Simulation summary

crystal & space group & case & method & remark & electron work function [eV] \\
\hline
V₂MoS₆ & C2/m & sheet, layer count 2 & r2SCAN+D3(BJ) & - & 5.81 \\
VCr2Pt8 & Immm & (001) surface, 17.3 Å film & DFT (PBEsol) & - & 5.06 \\
Sc2Cu2Zn3 & C2/m & (100) surface, 8.3 Å film & r2SCAN meta-GGA & - & 3.40 \\
Fe₈Si & I4/mmm & (101) slab, slab thickness = 9.3 Å & r2SCAN meta-GGA & - & 4.09 \\
Sn₃AsTe₂ & - & (110) film, slab thickness of about 12 Å, indexed in the ordered cell, Sn atoms nearest the surface replaced with Ti & HSE06 hybrid DFT & - & 4.33 \\
BaIn₃Bi & I4mm & (100) slab, slab thickness = 9.8 Å & DFT (PBEsol) & doubtful: the cells may differ in a second way, such as a distortion that only some of them made, so their differences needn't come from the stated change & 3.71 \\
Pd₃S & Cmcm & (100) slab, slab thickness = 7.3 Å & v2-sregTM & - & 4.22 \\
TiTaAlN & P6̄m2 & (112̄0) slab, slab thickness = 7.5 Å & r2SCAN meta-GGA & - & 3.50 \\
Bi₄Sb₂SeTe₈ & - & neutral selenium-on-antimony antisite in a sheet, 30-atom host supercell & PBEsol+D3(BJ) & doubtful & 5.00 \\
Pt₅Ag & P4/mmm & (110) slab, slab thickness = 9.8 Å & r2SCAN meta-GGA & - & 5.46 \\
U₂Pt₂In & P4₂/mnm & (100) slab, slab thickness = 14.8 Å & DFT-LDA & - & 3.64 \\
LaPdNiSb₂ & P4/nmm & (100) slab, slab thickness = 9.1 Å & r2SCAN meta-GGA & - & 4.07 \\
Ca₂RhZn₃ & P6₃/mmc & (101̄0) slab, slab thickness = 13.8 Å & DFT (PBEsol) & - & 2.67 \\
CaGa₃Al & I4mm & (100) slab, slab thickness = 10.8 Å & DFT (PBEsol) & - & 3.94 \\
Ag2Cu3 & P4/mmm & (100) surface, 4.2 Å film & r2SCAN meta-GGA & - & 4.19 \\
AuCoS2 & P2/c & (010) surface, 6.6 Å film & DFT-LDA & - & 5.14 \\
blue gold (AuIn₂) & - & (311) slab, slab thickness = 11.8 Å & HSE06 hybrid DFT & - & 4.32 \\
Zr₄NbN₄ & I4/m & (100) slab, slab thickness = 10.6 Å & r2SCAN+D3(BJ)+SOC & - & 2.45 \\
Pb3Sn2SeTe4 & Imm2 & (100) surface, 6.7 Å film & HSE06 hybrid DFT & - & 4.23 \\
MgHfPtPd & F4̄3m & (110) slab, slab thickness = 9.1 Å & r2SCAN+SOC & - & 4.13 \\
TiMo3 & Cmmm & (100) surface, 9.4 Å film & DFT-LDA & - & 4.09 \\
Pt₈In & I4/mmm & (001) slab, slab thickness = 3.9 Å & HSE06 hybrid DFT & - & 5.52 \\
Mg₃Zr₄ & - & (101) film, thickness ≈ 9 Å, indexed as {771} in the underlying cubic cell & HSE06 hybrid DFT & - & 3.35 \\
Ba₂Ca₃Ag₂ & C2/m & (110) slab, slab thickness = 12.6 Å & DFT-LDA & - & 2.77 \\
La₄CoTe₂ & I4/mmm & (100) slab, slab thickness = 12.1 Å & vdW-DF3-opt1 & - & 2.85 \\
germanium monosulfide & - & copper substituting for germanium in a sheet, 1 of 16 replaced & r2SCAN meta-GGA & doubtful & 6.32 \\
SrZn₃ & R3̄m & (112̄0) slab, slab thickness = 8.6 Å & OFR2 & - & 3.41 \\
Ta2Nb2Ru & I4/mmm & (101) surface, 9.4 Å film & r2SCAN meta-GGA & - & 3.42 \\
La₈Al₂Ge & C2/m & (001) slab, slab thickness = 13.4 Å & r2SCAN meta-GGA & - & 2.70 \\
Zr₄RuRh & P4/mmm & (110) slab, slab thickness = 9.3 Å & DFT-LDA & - & 4.09 \\
Mg₃Y₃IrPt₂ & P6̄2m & (101̄0) slab, slab thickness = 12.6 Å & HSE06 hybrid DFT & - & 3.03 \\
Pd₂Sn & P6̄2m & (101̄0) slab, slab thickness = 19.2 Å & DFT (PBEsol) & - & 4.72 \\